r²SCAN predicts that Cr$_3$Sc$_2$Si$_4$ [P2$_1$/c, No. 14] has an electrons per atom (filled shells, Sc 3d) of 2.1, a band centre from the Fermi level (filled shells, Sc 3d) of -2.49 eV, an electrons per atom (filled shells, Cr 3d) of 5.4, a band centre from the Fermi level (filled shells, Cr 3d) of -2.03 eV, an electrons per atom (filled shells, Si 3p) of 2.9 and a band centre from the Fermi level (filled shells, Si 3p) of -3.70 eV.

r²SCAN gives Sn$_4$AuNiSr$_2$ [Amm2, No. 38] an electrons per atom (filled shells, Sn 5p) of 3.1 and a band centre from the Fermi level (filled shells, Sn 5p) of -2.74 eV.

r²SCAN predicts that Ru$_3$YSi$_7$ [R-3c, No. 167] has an electrons per atom (filled shells, Y 4d) of 2.1, a band centre from the Fermi level (filled shells, Y 4d) of -2.88 eV, an electrons per atom (filled shells, Ru 4d) of 7.6, a band centre from the Fermi level (filled shells, Ru 4d) of -2.65 eV, an electrons per atom (filled shells, Si 3p) of 2.6 and a band centre from the Fermi level (filled shells, Si 3p) of -4.11 eV.

r²SCAN predicts that Sr6N3H2Cl [P-3m1] has an electrons per atom (filled shells, N 2p) of 4.9, a band centre from the valence band top (filled shells, N 2p) of -0.31 eV, an electrons per atom (filled shells, H 1s) of 1.6, a band centre from the valence band top (filled shells, H 1s) of -3.03 eV, an electrons per atom (filled shells, Cl 3p) of 5.7 and a band centre from the valence band top (filled shells, Cl 3p) of -4.85 eV.

r²SCAN predicts that PdIr$_2$Zr [P4/mmm, No. 123] has an electrons per atom (filled shells, Zr 4d) of 3.0, a band centre from the Fermi level (filled shells, Zr 4d) of -3.27 eV, an electrons per atom (filled shells, Ir 5d) of 7.9, a band centre from the Fermi level (filled shells, Ir 5d) of -2.92 eV, an electrons per atom (filled shells, Pd 4d) of 9.1 and a band centre from the Fermi level (filled shells, Pd 4d) of -3.81 eV.

r2SCAN+rVV10 predicts that C$_{13}$H$_{14}$O$_2$S$_2$ [P-1, No. 2] has an electrons per atom (filled shells, C 2p) of 2.8, a band centre from the valence band top (filled shells, C 2p) of -5.00 eV, an electrons per atom (filled shells, H 1s) of 0.7, a band centre from the valence band top (filled shells, H 1s) of -5.52 eV, an electrons per atom (filled shells, O 2p) of 4.6 and a band centre from the valence band top (filled shells, O 2p) of -3.51 eV.

r²SCAN predicts that Mo$_2$AcRbO$_8$ [P4/nnc, No. 126] has an electrons per atom (filled shells, Rb 4p) of 6.0, a band centre from the valence band top (filled shells, Rb 4p) of -8.44 eV, an electrons per atom (filled shells, Ac 6d) of 1.0, a band centre from the valence band top (filled shells, Ac 6d) of -2.66 eV, an electrons per atom (filled shells, Ac 5f) of 0.4 and a band centre from the valence band top (filled shells, Ac 5f) of -1.92 eV.

r2SCAN+rVV10 gives Cs2InSb [Amm2] an electrons per atom (filled shells, Cs 5p) of 5.9, a band centre from the valence band top (filled shells, Cs 5p) of -9.88 eV, an electrons per atom (filled shells, In 5s) of 1.6, a band centre from the valence band top (filled shells, In 5s) of -4.59 eV, an electrons per atom (filled shells, In 5p) of 2.0 and an electrons per atom (filled shells, Sb 5s) of 1.6.

r²SCAN gives cubic perovskite PdCaH$_3$ an electrons per atom (filled shells, Pd 4d) of 9.4, a band centre from the Fermi level (filled shells, Pd 4d) of -4.23 eV, an electrons per atom (filled shells, H 1s) of 1.4 and a band centre from the Fermi level (filled shells, H 1s) of -6.17 eV.

r²SCAN gives SnRhSm [P-62m, No. 189] an electrons per atom (filled shells, Sm 5d) of 2.2, a band centre from the Fermi level (filled shells, Sm 5d) of -2.26 eV, an electrons per atom (filled shells, Rh 4d) of 8.4, a band centre from the Fermi level (filled shells, Rh 4d) of -2.22 eV, an electrons per atom (filled shells, Sn 5s) of 1.3 and a band centre from the Fermi level (filled shells, Sn 5s) of -7.65 eV.

r²SCAN gives Ag$_2$YGeSe$_4$ [Cm, No. 8] an electrons per atom (filled shells, Se 4p) of 4.7 and a band centre from the Fermi level (filled shells, Se 4p) of -2.85 eV.

r²SCAN predicts that Zn$_4$NiLa [P-6m2, No. 187] has an electrons per atom (filled shells, Zn 3d) of 10 and a band centre from the Fermi level (filled shells, Zn 3d) of -7.48 eV.

r²SCAN gives NiCo$_5$ [C2/m, No. 12] an electrons per atom (filled shells, Co 3d) of 7.7, a band centre from the Fermi level (filled shells, Co 3d) of -2.99 eV, an electrons per atom (filled shells, Ni 3d) of 8.8 and a band centre from the Fermi level (filled shells, Ni 3d) of -2.46 eV.

r²SCAN gives Pt$_3$Ni$_4$Co$_2$ [C2/m, No. 12] an electrons per atom (filled shells, Co 3d) of 7.7, a band centre from the Fermi level (filled shells, Co 3d) of -2.90 eV, an electrons per atom (filled shells, Ni 3d) of 8.8, a band centre from the Fermi level (filled shells, Ni 3d) of -2.14 eV, an electrons per atom (filled shells, Pt 5d) of 9.0 and a band centre from the Fermi level (filled shells, Pt 5d) of -3.97 eV.

r²SCAN gives NiSc$_2$ [Fd-3m, No. 227] an electrons per atom (filled shells, Sc 3d) of 1.9, a band centre from the Fermi level (filled shells, Sc 3d) of -1.43 eV, an electrons per atom (filled shells, Ni 3d) of 8.9 and a band centre from the Fermi level (filled shells, Ni 3d) of -2.01 eV.

r²SCAN predicts that Os$_4$Ho$_3$Si$_{13}$ [Pm-3n, No. 223] has an electrons per atom (filled shells, Ho 5d) of 2.1, a band centre from the Fermi level (filled shells, Ho 5d) of -3.20 eV, an electrons per atom (filled shells, Os 5d) of 7.3, a band centre from the Fermi level (filled shells, Os 5d) of -3.21 eV, an electrons per atom (filled shells, Si 3p) of 2.7 and a band centre from the Fermi level (filled shells, Si 3p) of -4.00 eV.

r2SCAN+rVV10 predicts that Y$_4$LaSe$_6$ [Cmcm, No. 63] has an electrons per atom (filled shells, La 5d) of 1.8, an electrons per atom (filled shells, La 4f) of 0.2, a band centre from the Fermi level (filled shells, La 4f) of -2.83 eV, an electrons per atom (filled shells, Y 4d) of 2.1, an electrons per atom (filled shells, Se 4p) of 4.6 and a band centre from the Fermi level (filled shells, Se 4p) of -4.55 eV.

r²SCAN predicts that SnAlAu$_2$La [P4/nmm, No. 129] has an electrons per atom (filled shells, Al 3p) of 2.3, a band centre from the Fermi level (filled shells, Al 3p) of -3.16 eV, an electrons per atom (filled shells, Sn 5s) of 1.5, a band centre from the Fermi level (filled shells, Sn 5s) of -7.78 eV, an electrons per atom (filled shells, Sn 5p) of 3.0 and a band centre from the Fermi level (filled shells, Sn 5p) of -3.11 eV.

r²SCAN gives WLu$_2$O$_6$ [P2$_1$2$_1$2$_1$, No. 19] an electrons per atom (filled shells, Lu 5d) of 1.1, a band centre from the valence band top (filled shells, Lu 5d) of -2.87 eV, an electrons per atom (filled shells, Lu 4f) of 14, a band centre from the valence band top (filled shells, Lu 4f) of -1.67 eV, an electrons per atom (filled shells, W 5d) of 3.0 and a band centre from the valence band top (filled shells, W 5d) of -4.33 eV.

r²SCAN predicts that SiS$_2$ [Pna2$_1$, No. 33] has an electrons per atom (filled shells, Si 3p) of 2.2, an electrons per atom (filled shells, S 3p) of 4.6 and a band centre from the valence band top (filled shells, S 3p) of -2.29 eV.

r²SCAN gives AlLaGe$_2$ [Cmcm, No. 63] an electrons per atom (filled shells, La 5d) of 2.0, a band centre from the Fermi level (filled shells, La 5d) of -2.84 eV, an electrons per atom (filled shells, La 4f) of 0.2, a band centre from the Fermi level (filled shells, La 4f) of -1.54 eV, an electrons per atom (filled shells, Al 3p) of 2.0 and a band centre from the Fermi level (filled shells, Al 3p) of -4.65 eV.

r²SCAN gives Ni$_2$FeB [Pnma, No. 62] an electrons per atom (filled shells, Fe 3d) of 6.6, a band centre from the Fermi level (filled shells, Fe 3d) of -3.29 eV, an electrons per atom (filled shells, Ni 3d) of 8.8, a band centre from the Fermi level (filled shells, Ni 3d) of -2.46 eV, an electrons per atom (filled shells, B 2p) of 2.9 and a band centre from the Fermi level (filled shells, B 2p) of -4.87 eV.

r²SCAN predicts that Pd$_2$Pa$_3$Si$_4$ [C2/m, No. 12] has an electrons per atom (filled shells, Si 3p) of 2.7 and a band centre from the Fermi level (filled shells, Si 3p) of -3.42 eV.

r2SCAN+U+rVV10 gives VTl$_2$Cl$_5$F [I4mm, No. 107] an electrons per atom (filled shells, Tl 6s) of 2.0, a band centre from the valence band top (filled shells, Tl 6s) of -3.02 eV, an electrons per atom (filled shells, Tl 6p) of 0.5, a band centre from the valence band top (filled shells, Tl 6p) of -2.60 eV, an electrons per atom (filled shells, V 3d) of 3.1 and a band centre from the valence band top (filled shells, V 3d) of -3.10 eV.

r²SCAN predicts that SnNi$_2$Sc$_2$ [Immm, No. 71] has an electrons per atom (filled shells, Sc 3d) of 1.9, a band centre from the Fermi level (filled shells, Sc 3d) of -2.16 eV, an electrons per atom (filled shells, Ni 3d) of 8.9, a band centre from the Fermi level (filled shells, Ni 3d) of -2.11 eV, an electrons per atom (filled shells, Sn 5s) of 1.4 and a band centre from the Fermi level (filled shells, Sn 5s) of -8.44 eV.

r²SCAN predicts that Rh3ZnGa2 [P4/mmm] has an electrons per atom (filled shells, Rh 4d) of 8.5, a band centre from the Fermi level (filled shells, Rh 4d) of -2.67 eV, an electrons per atom (filled shells, Zn 3d) of 10, a band centre from the Fermi level (filled shells, Zn 3d) of -7.13 eV, an electrons per atom (filled shells, Ga 4s) of 1.0 and a band centre from the Fermi level (filled shells, Ga 4s) of -7.85 eV.

r2SCAN+rVV10 predicts that Ba2CaSe3 [P-3m1] has an electrons per atom (filled shells, Ba 5p) of 6.0, a band centre from the valence band top (filled shells, Ba 5p) of -12.01 eV, an electrons per atom (filled shells, Se 4p) of 5.4 and a band centre from the valence band top (filled shells, Se 4p) of -1.09 eV.

r²SCAN gives Mn3Pd3Au2 [Cmmm] an electrons per atom (filled shells, Mn 3d) of 5.4, a band centre from the Fermi level (filled shells, Mn 3d) of -3.76 eV, an electrons per atom (filled shells, Pd 4d) of 9.4, a band centre from the Fermi level (filled shells, Pd 4d) of -3.26 eV, an electrons per atom (filled shells, Au 5d) of 9.7 and a band centre from the Fermi level (filled shells, Au 5d) of -5.31 eV.

r2SCAN+rVV10 gives Na3Br2Cl [Immm] an electrons per atom (filled shells, Br 4p) of 5.7, a band centre from the valence band top (filled shells, Br 4p) of -0.86 eV, an electrons per atom (filled shells, Cl 3p) of 5.8 and a band centre from the valence band top (filled shells, Cl 3p) of -1.38 eV.

r2SCAN+U gives TaCu$_6$O$_8$ [F222, No. 22] an electrons per atom (filled shells, Cu 3d) of 9.3, a band centre from the Fermi level (filled shells, Cu 3d) of -4.62 eV, an electrons per atom (filled shells, Ta 5d) of 2.2, a band centre from the Fermi level (filled shells, Ta 5d) of -6.33 eV, an electrons per atom (filled shells, O 2p) of 5.1 and a band centre from the Fermi level (filled shells, O 2p) of -5.24 eV.

r2SCAN+rVV10 predicts that C$_{10}$H$_{10}$N$_{12}$O$_2$Zn [P2$_1$/c, No. 14] has an electrons per atom (filled shells, N 2p) of 3.4, a band centre from the valence band top (filled shells, N 2p) of -4.04 eV, an electrons per atom (filled shells, H 1s) of 0.6 and a band centre from the valence band top (filled shells, H 1s) of -6.20 eV.

r²SCAN gives Nb3Ir4Zn [P4/mmm] an electrons per atom (filled shells, Nb 4d) of 4.1, a band centre from the Fermi level (filled shells, Nb 4d) of -2.80 eV, an electrons per atom (filled shells, Ir 5d) of 8.0, a band centre from the Fermi level (filled shells, Ir 5d) of -3.07 eV, an electrons per atom (filled shells, Zn 3d) of 10 and a band centre from the Fermi level (filled shells, Zn 3d) of -7.11 eV.